Simulation summary

Li6GeBr8 in Fm-3m, cubic / a fit to the RPA's screening (on r2SCAN's bands) / screening wave vector: 1.19 Å⁻¹
CuZn4PS3 in P3m1, trigonal / a fit to the RPA's screening (on r2SCAN's bands) / screening wave vector: 1.26 Å⁻¹
Ga4P4Se3S13 in P1, triclinic / a fit to the RPA's screening (on r2SCAN's bands) / screening wave vector: 1.24 Å⁻¹
Cs2CdH4 in I4/mmm, tetragonal / a fit to the RPA's screening (on r2SCAN's bands) / screening wave vector: 1.18 Å⁻¹
In2ICl in R-3m, rhombohedral / a fit to the RPA's screening (on r2SCAN's bands) / screening wave vector: 1.12 Å⁻¹
KLi2PS4 in I-42m / a fit to the RPA's screening (on r2SCAN's bands) / screening wave vector: 1.23 Å⁻¹
HgAlS2 in C2/m, monoclinic / a fit to the RPA's screening (on r2SCAN's bands) / screening wave vector: 1.22 Å⁻¹
BaH2TeO2F4 in Pmn21, orthorhombic / a fit to the RPA's screening (on r2SCAN's bands) / screening wave vector: 1.35 Å⁻¹
Hg3In2Se5I2 in P1, triclinic / a fit to the RPA's screening (on r2SCAN's bands) / screening wave vector: 1.16 Å⁻¹
TlIn(BO3)2 in R-3, rhombohedral / a fit to the RPA's screening (on r2SCAN's bands) / screening wave vector: 1.43 Å⁻¹
CdSnSiS4 in I-4, tetragonal / a fit to the RPA's screening (on r2SCAN's bands) / screening wave vector: 1.24 Å⁻¹
CdI2-type SiS2 in P-3m1 / a fit to the RPA's screening (on r2SCAN's bands) / screening wave vector: 1.32 Å⁻¹